RPBE//rev-vdW-DF2 predicts that cyclo[C(CHC)CH(O)CHCHCHCH]_ads → cyclo[C(CHC)CH(O)CHCCHCH]_ads + H_ads at the ruthenium (10$\bar{1}$1) surface (remark: not checked against measurements) has a ΔE of reaction with adsorbates at infinite separation of -0.07 eV.
r2SCAN on HSE06 geometries gives a vacancy of O in theta-Al2O3 in C2/m (charge +1, spin 1/2, on the O site with 3 Al at a mean 1.83 Å, about Cs symmetry, nucleus: O with 3 Al at 1.76 to 1.84 Å, 3.42 Å from the atom with the most spin, mean of 2 alike) (remark: this charge is never the stable one) a quadrupolar coupling constant χ of oxygen-17 of 4.12 MHz and a spin-up minus spin-down electron count in the atom's Voronoi cell of 0.026 electrons.